When AlCpCl2 adsorbed on Al-terminated γ-TiAl(110) is calculated with detailed balance with unit sticking on rev-vdW-DF2 (remark: this method missed its lab check on binding energies), the desorption rate constant at 200 °C, log10(k/s⁻¹) is -3.4, the desorption rate constant at 300 °C, log10(k/s⁻¹) is 0.2 and the desorption rate constant at 400 °C, log10(k/s⁻¹) is 2.7.
When a Ga atom (bonded to 4 O; 3.39 Å from the defect) at interstitial H (charge +1; as a hydroxyl; nearest metals Ga at 2.4 Å, Ga at 2.6 Å, Ga at 2.6 Å, Ga at 3.1 Å and Ga at 3.4 Å) in a-Ga2O3 is calculated with LAK on r2SCAN geometries (remark: such values missed their lab check; a learned potential made the glass; includes a lasting rearrangement of the glass), the ⁷¹Ga C_Q is 27.3 MHz.
We ran ωB97X-D3(BJ) on gaseous Hf(OiPr)⁺ (singlet, cation of: isopropoxohafnium) and found that its energy of zero-point vibrations is 2.687 eV.
When the gas-phase dissociative ionization e⁻ + ZrEtCl → ZrEt⁺ (rearranged) + Cl + 2 e⁻ is calculated with PBE0-D3(BJ)//ωB97X-D3(BJ) (remark: not checked against measurements; a ground state's spin is unsure), the thermochemical threshold at 0 K is 11.09 eV.
When In-doped wurtzite GaN with In on 33.3% of cation sites ((0001) film, +1% biaxial strain, one Ga32In16N48 SQS, single-domain) is calculated with r2SCAN+rVV10 (remark: not checked against measurements), the stiffness tensor element c11 is 290 GPa, the stiffness tensor element c12 is 115 GPa, the stiffness tensor element c13 is 96 GPa, the stiffness tensor element c33 is 309 GPa and the stiffness tensor element c44 is 78 GPa.
We ran r2SCAN+rVV10 with HSE06 band edges + a hydrogenic model with r2SCAN's band mass on a Ta_Mo center in 2H-MoS2 (remark: spin-orbit coupling matters here, and is left out; less sure for a partly filled d or f shell; this method missed its lab check) and found that its (-1/0) acceptor level above the valence band is 0.09 eV and its (-1/0) acceptor level below the conduction band is 1.39 eV.
We ran LAK on r2SCAN geometries on an O atom (bonded to 3 In and 1 Ga; to 2 In and 2 Ga without the defect; 3.97 Å from the defect) at interstitial H (charge +1; as a hydroxyl; nearest metals In at 2.6 Å, In at 2.7 Å, Zn at 2.8 Å, Zn at 3.0 Å and In at 3.1 Å) in amorphous InGaZnO4 of low density (5.53 g/cm³) (remark: such values missed their lab check; a learned potential made the glass) and found that its ¹⁷O quadrupolar coupling constant C_Q is 2.54 MHz.
We ran rev-vdW-DF2 on an adlayer of tmeda on Al/Ni-terminated NiAl(110) (1.64 nm² cell, tmeda: tetramethylethylenediamine) and found that its surface work function at 2.4 adsorbates/nm² is 2.82 eV and its Bader net charge per adsorbed species (mean) at 2.4/nm² is -0.13 e.
When an O vacancy near the interface of amorphous Al2O3 on amorphous In3GaZn2O8 (2.0 Å into the amorphous Al2O3 from interface 1, at a site bonded to 2 Al + 1 In) is calculated with HSE06 (remark: one site in one model), the total spin magnetisation in charge state +2 is 0.00 Bohr magnetons and the shortest Al-In distance across the vacancy in charge state +2 is 3.28 Å.
We ran PBE0-D3(BJ)//ωB97X-D3(BJ) on the gas-phase ion-pair formation e⁻ + GaMe2(CF3) → GaMe2⁺ + CF3⁻ + e⁻ (remark: not checked against measurements) and found that its thermochemical threshold at 0 K is 7.53 eV.
When cleavage on the (100) plane of NiSi (Pnma) (MnP-type structure, axes b < a < c, cut between atomic planes 0.87 Å apart, with Ni outermost on one side and Si on the other, reconstructed in a cell of 5.56 × 6.69 Å) is calculated with PBEsol on rescaled r2SCAN geometries (remark: not checked against measurements; may be of another magnetic state), the ideal work of separation to form two relaxed surfaces in the most favorable configuration found with r2SCAN is 4.42 J/m^2.
When the gas-phase dissociation Ru(allyl)I(CO) → RuI(CO) + allyl is calculated with r2SCAN-D4//ωB97X-D3(BJ) (remark: not checked against measurements; a ground state's spin is unsure), the bond dissociation energy at 0 K is 3.36 eV.
When interstitial carbon atom at the 1/2⟨111⟩ edge dislocation in Mo (Im-3m, cubic) (1/2⟨111⟩(110) slip system, dislocation line along ⟨112⟩, one defect every 7.7 Å along the dislocation) is calculated with r2SCAN on PBEsol geometries (remark: this method missed its lab check in other metals), the dislocation binding energy Eb (Eb > 0 means attraction) is 1.69 eV.
When an Ir_Si center in zinc-blende Ge0.5Si0.5 is calculated with DD-RSH-CAM, the Ir–Ge nearest-neighbour bond length for charge +1 is 2.40 Å, the iridium displacement from the lattice site in the +1 charge state is 0.08 Å, the Ir–Ge nearest-neighbour bond length for charge -1 is 2.33 Å and the iridium displacement from the lattice site in the -1 charge state is 0.28 Å.
We ran HSE06 on r2SCAN geometries on an In atom (bonded to 6 O; 3.41 Å from the defect) at interstitial H (charge +1; as a hydroxyl; nearest metals In at 2.6 Å, Ga at 2.6 Å, In at 2.8 Å, In at 3.1 Å and In at 3.1 Å) in amorphous In-Ga-Zn-O (In:Ga:Zn = 3:2:1) (remark: such values missed their lab check, which had only other elements; a learned potential made the glass; includes a lasting rearrangement of the glass; the sign means little, as η is near 1) and found that its ¹¹⁵In quadrupolar coupling constant C_Q is -170 MHz.
We ran r2SCAN+rVV10 on monoclinic HfO2, space group P21/c, with La on 12.5% and Ta on 12.5% of cation sites (σ = 0, single SQS configuration, Hf24La4Ta4O64) and found that its average Born effective charge of La is 4.29 e, its average Born effective charge of Hf is 5.20 e, its average Born effective charge of Ta is 6.23 e and its average Born effective charge of O is -2.61 e.
When an O vacancy holding one H in amorphous In-Zn oxide (In:Zn = 1:5) is calculated with HISS (remark: a learned potential made the glass; not checked against measurements), the std. dev. of the lowest single-hop energy barrier over sites, H migration among metal sites, charge state +1 is 0.64 eV.
We ran transition-state theory on RPBE with r2SCAN+rVV10's prefactor on a single Mo adatom at a close-packed step of W(110) (remark: the same calculation in r2SCAN+rVV10 missed its lab check on barriers) and found that its rate constant k(25 °C) per path for descent of the step by hopping is 2.4e-19 s⁻¹, its rate constant k(100 °C) per path for descent of the step by hopping is 4.1e-13 s⁻¹, its rate constant k(250 °C) per path for descent of the step by hopping is 5.2e-06 s⁻¹ and its rate constant k(400 °C) per path for descent of the step by hopping is 0.045 s⁻¹.
We ran CCSD(T)//ωB97X-D3(BJ) on CHF2I → CF2I + H (gas phase) (remark: not checked against measurements) and found that its bond dissociation energy at 0 K is 4.18 eV.
When the dissociation of adsorbed H2O2 into adsorbed OOH and H on Ir(111) is calculated with optB88-vdW//rev-vdW-DF2 (remark: the same calculation in rev-vdW-DF2 missed its lab check; further bonds break past the saddle), the activation barrier relative to the adsorbed reactant is 0.58 eV and the Ea,app (from the gas-phase reactant) is -0.09 eV.
We ran r2SCAN+rVV10 on the ligand transfer O* + SO2Cl2 → O-SO2Cl* + Cl*, which hands Cl to a top Zn atom (originally bonded to 3 O) on bare wurtzite ZnO(10-10) (1.34 nm² cell) and found that its Cl-Zn separation at the saddle point (bond formed in the reaction) is 2.77 Å, its S-O separation at the saddle point (bond formed in the reaction) is 2.23 Å, its S-Cl separation at the saddle point (bond broken in the reaction) is 2.14 Å and its lower bound on the imaginary frequency of the transition state is 104 cm^-1.
When Sc5Cl8 (C2/m) is calculated with optB88-vdW//rev-vdW-DF2 (remark: not checked against measurements; has imaginary modes; open d shells are described poorly without a U), the ΔfH at T = 298 K, harmonic, referenced to Sc(s) + Cl2(g) at p(Cl2) = 1 bar is -2.030 eV atom⁻¹.
When the band of the Si-O stretch of OH bonded to Si (mixed with the motion of the slab's own bonds; the higher in wavenumber of 2 such; one mode per cell) at the reacting site before the step O-H* + SiMe3Cl → O-SiMe2Cl* + CH4 on SiO2 (amorphous, surface OH: 4.1 nm⁻²) (cell area 1.5 nm²) is calculated with rev-vdW-DF2 (remark: not checked against measurements; one small patch, and a learned potential made the glass), the out-of-plane IR intensity per cell is 48 km/mol.
We ran ωB97M-V//ωB97X-D3(BJ) on the gas-phase ion-pair formation e⁻ + SiMe(NMe2)3 → SiMe(NMe2)2⁺ + NMe2⁻ + e⁻ (remark: not checked against measurements) and found that its thermochemical threshold at 0 K is 8.81 eV.
We ran rev-vdW-DF2 on Mo(C6H6)2 on an initially clean (110) surface of RuO2 (not dissociated, surface concentration 0.85E14 cm-2) (remark: the same calculation in r2SCAN+rVV10 missed its lab check; partly dissociated, with a bond stretched by over 18%; at best metastable, as a reacted form is lower in r2SCAN+rVV10) and found that its ΔE_ads (negative means binding) is -1.79 eV.
When AlMe3 adsorbed on bare rutile GeO2(110) (not dissociated, surface concentration 0.93E14 cm-2) is calculated with HSE06-D3//r2SCAN+rVV10 (remark: not checked against measurements; the gap nearly closes, so it's sensitive to the cell and method; depends on the slab's thickness; counts from the monomer, though the vapour can be largely dimers; at best metastable, as a reacted form is lower in r2SCAN+rVV10), the ΔE_ads (negative means binding) is -1.28 eV.
We ran LDA on r2SCAN+rVV10 geometries on a Pca2_1-phase Hf0.5Zr0.5O2(001) slab between two TaN(001) contacts held at the same potential (single-domain ordered-alloy slab with 8 cation planes, rock-salt-structured TaN strained to match it, abrupt contacts, P = 0 for cubic fluorite) (remark: not checked against measurements; the electrode is strained by up to 6.9%) and found that its internal electric field along the film normal (positive along the polarization) is -1.5 MV/cm.
When an O vacancy with added NH near the interface of amorphous HfO2 on amorphous In2O3 (0.0 Å into the amorphous HfO2 from interface 1) is calculated with HISS (remark: one site in one model; the glass itself may hold the carrier; the passivant doesn't stay bonded at the defect; includes a wider rearrangement of the stack; its depth differs with its charge; the same calculation in HSE06 missed its lab check), the ε(+3/0) − E_VBM, a-In2O3 is 2.16 eV.
We ran harmonic transition-state theory on optB88-vdW//rev-vdW-DF2 on the reaction Ti(CH3CH(CH3)OH)N* → TiN* + CH3CH(CH3)OH* on N/Ti-terminated TiN(100) (remark: the same calculation in rev-vdW-DF2 missed its lab check on barriers) and found that its log10 of the forward rate constant in s⁻¹ at 200 °C is 7.5, its log10 of the forward rate constant in s⁻¹ at 300 °C is 8.3, its log10 of the forward rate constant in s⁻¹ at 400 °C is 8.9 and its log10 of the reverse rate constant in s⁻¹ at 300 °C, per site at unit coverages is 12.1.
When the 90° Shockley partial dislocation in BAs (F-43m, cubic) (Burgers vector 1/6⟨112⟩, line along ⟨110⟩, glide plane (111), core structure: glide set, with the double-period reconstruction, dipole array with cores 17 Å apart) is calculated with r2SCAN (remark: not checked against measurements), the minimum bond angle at the B core is 91 degrees, the largest bond angle in the B core is 134 degrees, the lowest Voronoi volume change per atom with respect to the bulk, B core is -7.6 % and the max. ΔV/V_bulk of the atomic Voronoi cells at the B core is 8.6 %.
We ran r2SCAN+rVV10 on XeF2 on clean α-Al2O3(0001) (coverage 0.73 per nm², reacted: split into Xe (on Al) and 2 × F (on Al), 2 Xe-F bonds opened) (remark: not checked against measurements; other products may be lower) and found that its energy of reactive adsorption from the gas phase, negative for exothermic adsorption is -4.07 eV.
When polar orthorhombic (Pca21) Hf0.5Zr0.5O2 with Y on 6.25% of the cation sites and compensating vacancies on 1.56% of the O sites (stress-free, one quasi-random Hf15Zr15Y2O63 cell, single domain, axis 1 the long one and 3 along the polarization as counted from fluorite) is calculated with r2SCAN+rVV10 (remark: not checked against measurements), the piezoelectric charge constant d33 is -2.4 pm/V, the piezoelectric charge constant d31 is -1.6 pm/V, the piezoelectric charge constant d32 is -2.7 pm/V, the piezoelectric charge constant d15 is -2.2 pm/V, the piezoelectric charge constant d24 is 7.5 pm/V and the effective d33,f of a film clamped by its substrate, along c is -3.80 pm/V.